DFT (r2SCAN) gives Ru8V5TaSc2 (space group I4/mmm, tetragonal) a volume per atom of 14.3 Å3/atom. DFT (PBEsol) predicts that TiMn2Ga5 (space group I4/mmm) has a lowest zone-center optical phonon frequency (negative if imaginary) of 115.5 1/cm. HSE12s predicts that the (001) surface of KHfO3 (space group C2/c) (8.3 Å film) has a theoretical lowest direct bandgap of 4.793 eV. rev-vdW-DF2 gives Ru substituting for W in 2H-WSe2 (space group P63/mmc) (1 in 8) (remark: doubtful: the moment doesn't fit the electron count, so bands are partly filled on this k-mesh) a total spin magnetic moment of the cell of 0.700 Bohr magnetons and a largest local magnetic moment (spin contribution) of 0.323 Bohr magnetons.